DFT results

| Formula | Theory | Shortest distance to an Rh atom at the most stable adsorption site [Å] | Height h at the preferred adsorption site, above the top atom of the clean surface [Å] | Bader charge at the most stable site [e] | Unsigned Hirshfeld spin moment of the adatom in its ground-state adsorption site [μB] | Energy in the hcp hollow less that in the fcc hollow [eV] |
|---|---|---|---|---|---|---|
| isolated Hf adatom on Rh(111) | DFT-PBEsol | 2.41 | 1.84 | 1.24 | 0.00 | -0.218 |